Simulation summary

r2SCAN+rVV10 predicts that C12H11Cl3N3Ru (P-1, No. 2) has a magnetisation of 0.034 T. r²SCAN predicts that ZrRhIrAl (F-43m) has a magnetisation of 0.078 T and a spin polarisation at Fermi level of -24 %. r2SCAN+U predicts that NpK3Cl6 (P21/c, No. 14) has a magnetisation of 0.14 T. r2SCAN+U+rVV10 gives Pb3VCl8 (C222) a magnetisation of 0.093 T. r2SCAN+rVV10 predicts that Gd2Cl5 (P21/m, No. 11) has a magnetisation of 1.01 T. r2SCAN+rVV10 gives UNa2GeTe4 (P2/m, No. 10) a magnetisation of 0.095 T. r2SCAN+U gives Ge3MoF9 (Cc) a magnetisation of 0.16 T. r2SCAN+U gives CaVB2O6 (P-1, No. 2) a magnetisation of 0.11 T. r²SCAN predicts that IrRh3Sr8O16 (I-4, No. 82) has a magnetisation of 0.12 T and a spin polarisation at Fermi level of -100 %. r²SCAN predicts that IrFe2Cr (I4/mmm, No. 139) has a magnetisation of 0.65 T and a spin polarisation at Fermi level of -58 %. r²SCAN gives Ru3Cr (P63/mmc, No. 194) a magnetisation of 0.17 T and a spin polarisation at Fermi level of 3 %. r²SCAN predicts that TiU2Na3S6 (C2/m, No. 12) has a magnetisation of 0.31 T and a spin polarisation at Fermi level of 100 %. r²SCAN predicts that CuNi2 (Cmcm, No. 63) has a magnetisation of 0.44 T and a spin polarisation at Fermi level of -73 %. r2SCAN+U gives LiNiS2O8 (P1, No. 1) a magnetisation of 0.027 T. r²SCAN gives Al8Eu3La (R3m, No. 160) a magnetisation of 0.32 T and a spin polarisation at Fermi level of 12 %. r²SCAN predicts that RuMn5V6 (Immm, No. 71) has a magnetisation of 0.066 T and a spin polarisation at Fermi level of 22 %.